Calculated properties

1. K4Na2Al2As3P [Cm]: PET-OMat-S (machine-learned potential) shear modulus (Hill average) 14.78 GPa, Young's modulus (Hill average) 36.13 GPa, highest zone-centre vibration of the computed cell 352.8 cm⁻¹, energy of mixing from K2NaAlAs2 and K2NaAlP2 in the Ibam structure 0.671 meV/atom, Poisson's ratio (Hill average) 0.222, longitudinal speed of sound in a polycrystal 4.006 km/s